DFT results

When the (110) surface of Co3PtNi2 (C2/m) (9.7 Å film) is calculated with r²SCAN, the mean density of states in a window of roughly ±0.2 eV centred on EF is 0.876 states/eV per atom, the spin polarization near the Fermi level is -70.98 % and the largest atomic spin magnetic moment is 2.196 Bohr magnetons.
We ran GGA-PBEsol on Sc2GeN(10-10) surface (P63/mmc) (13.9-Å-thick slab) and found that its mean density of states in a window of roughly ±0.2 eV centred on EF is 0.424 states/eV per atom.
When PtAl3(100) surface (Pnma) (6.8-Å-thick slab) is calculated with r²SCAN, the mean density of states in a window of roughly ±0.2 eV centred on EF is 0.147 states/eV per atom.
When U2Ru2Sn(100) surface (P4/mbm) (11.2-Å-thick slab) is calculated with r2SCAN+SOC, the mean density of states in a window of roughly ±0.2 eV centred on EF is 1.967 states/eV per atom.
When Sc4PtIn3 (P4/mmm) is calculated with AM05, the mean density of states in a window of roughly ±0.2 eV centred on EF is 0.791 states/eV per atom.
When a (010) surface slab of Co5Pt6Cu (thickness ≈ 11 Å, indexed as {110} in the underlying tetragonal cell) is calculated with GGA-PBEsol, the mean density of states in a window of roughly ±0.2 eV centred on EF is 1.173 states/eV per atom, the spin polarization near the Fermi level is -64.23 % and the largest atomic spin magnetic moment is 2.063 Bohr magnetons.
When the (10-10) surface of BaPd2Ga (P63/mmc) (7.6 Å film) is calculated with HSEsol (remark: doubtful), the mean density of states in a window of roughly ±0.2 eV centred on EF is 0.528 states/eV per atom.
When W2Si(010) surface (Fddd) (4.2-Å-thick slab) is calculated with HISS, the mean density of states in a window of roughly ±0.2 eV centred on EF is 0.347 states/eV per atom.
We ran HSE on Ta2WMo8(100) surface (C2/m) (15.5-Å-thick slab) and found that its mean density of states in a window of roughly ±0.2 eV centred on EF is 0.553 states/eV per atom.
When HfZrCN(100) surface (I-4m2) (9.2-Å-thick slab) is calculated with LDA, the mean density of states in a window of roughly ±0.2 eV centred on EF is 0.178 states/eV per atom.
We ran HSE on Ag2Zn3Ga2(001) surface (C2/m) (19.6-Å-thick slab) and found that its mean density of states in a window of roughly ±0.2 eV centred on EF is 0.266 states/eV per atom.
We ran HSE on a (100) film of HfNb2Si2 (about 10 Å thick (on the ordered crystal's own axes), with Ti for the outermost Nb) and found that its mean density of states in a window of roughly ±0.2 eV centred on EF is 0.375 states/eV per atom, its spin polarization near the Fermi level is 4.49 % and its largest atomic spin magnetic moment is 0.867 Bohr magnetons.
We ran r²SCAN on MgNbCo2(110) surface (P4/mmm) (8.6-Å-thick slab) and found that its mean density of states in a window of roughly ±0.2 eV centred on EF is 0.723 states/eV per atom, its spin polarization near the Fermi level is -12.03 % and its largest atomic spin magnetic moment is 1.127 Bohr magnetons.
We ran GGA-PBEsol on the (100) surface of Nb2PdSi2 (P4/mbm) (12.8 Å film) and found that its mean density of states in a window of roughly ±0.2 eV centred on EF is 0.746 states/eV per atom.
When Ca3WN3(0001) surface (P63/m) (10.0-Å-thick slab) is calculated with N12, the mean density of states in a window of roughly ±0.2 eV centred on EF is 0.441 states/eV per atom.
We ran HISS+SOC on Y2IrSi2 (P4/mbm) and found that its mean density of states in a window of roughly ±0.2 eV centred on EF is 0.393 states/eV per atom.